Calculated properties

Q: What does r2SCAN give for PdCo2GeSi2 (P4/mmm) (at a pressure of 3 GPa)?
A: The lattice constant a is 2.748 Å, the lattice constant c is 9.554 Å, the density is 8.128 g/cm³, the mean distance to the nearest neighbour is 2.434 Å, the shortest distance from Pd to its first shell of neighbours is 2.651 Å and the longest distance from Pd to its first shell of neighbours is 3.130 Å.

Task: estimate the DSH result for C7H7ClO4 (P-1) (ε_biax = +3% in the (010) plane).
Answer: calculated smallest direct gap 5.892 eV